Simulation summary

chalcopyrite MgSiP$_{2}$ in I$\bar{4}$2d, gap: G0W0, wavelength: 589, thickness: 500 by r2SCAN with independent particles and G0W0's gap, where absorption reaches 1 per μm (remark: 0.87 eV above the gap) -> E(α = 1 μm⁻¹) 3.16 eV
Zn$_{2}$PI in I$\bar{4}$2d by HSE06 -> calculated minimum vertical gap between the valence and conduction bands 2.74 eV, calculated density 4.56 g cm⁻³, ΔE vs. competing phases -12 meV per atom
bcc Co by Meep, on r2SCAN -> wire-grid PER at 365 nm 33.8 dB, transmission of the wire grid at 365 nm 69 %
Tl$_{2}$CdSnTe$_{4}$ in I$\bar{4}$2m, temperature: 900, carriers: electrons, doping: 19 by r²SCAN -> AMSET peak σS² along the most favourable axis divided by σS² along the least favourable axis at equal n-type doping and 900 K 1.1, ZT at optimal n-type doping (T = 900 K, assumed κ$_{L}$) 0.76, deformation potential Ξ of the conduction band 1.0 eV, AMSET input high-frequency relative permittivity 11.7